a mean-field microkinetic model on RPBE//rev-vdW-DF2 (worse than guessing on published processes) run on CoSi2 thermal ALD with alternating Co2(CO)8 and SiH2I2 pulses, Co2(CO)8 first, on Si-terminated CoSi2(111), doses: 10 Pa for 2 s then 100 Pa for 10 s, with 5 s purges (remark: this model missed its lab check; growth from the precursor alone may be false; the model has no sink for the precursor's carbon, so any that stays limits growth; no growth of CoSi2, with solid SiC favoured; that may be false, as this functional puts deposition too far uphill) finished: net GPC (Co, 100 °C) = 0.00 atoms/nm², net GPC (Si, 100 °C) = 0.00 atoms/nm², net GPC (Co, 200 °C) = 0.00 atoms/nm², net GPC (Si, 200 °C) = 0.00 atoms/nm²
a mean-field microkinetic model on RPBE//rev-vdW-DF2 (worse than guessing on published processes) run on thermal ALD of CoSi on Co/Si-terminated CoSi(100) using Co(CO)3(NO) and then SiH3Cl, doses: 10 Pa for 2 s then 100 Pa for 10 s, with 5 s purges (remark: this model missed its lab check; growth from the precursor alone may be false; the model has no sink for the precursor's carbon, so any that stays limits growth; some by-products' volatility is assumed; saturation is unsure, as dense layers rebuild the surface; no growth of CoSi, with solid Si3N4 favoured; that may be false, as this functional puts deposition too far uphill) finished: net GPC (Co, 200 °C) = 0.13 atoms/nm², net GPC (Si, 200 °C) = 0.26 atoms/nm²
a mean-field microkinetic model on r²SCAN+rVV10//rev-vdW-DF2 (worse than guessing on published processes) run on thermal ALD of Co on Co(0001) from Co(CO)3(NO), then H2, doses: 10 Pa for 2 s then 100 Pa for 10 s, with 5 s purges (remark: this model missed its lab check; the model has no sink for the precursor's carbon, so any that stays limits growth; unlimited, CVD-like growth from an endless supply of gas, with solid CoN (which is unstable to its elements at 300 °C, and so stands for an impure film) favoured) finished: net GPC (Co, 200 °C) = 14 atoms/nm², net GPC (Co, 300 °C) = 820 atoms/nm², net GPC (Co, 400 °C) = 38000 atoms/nm²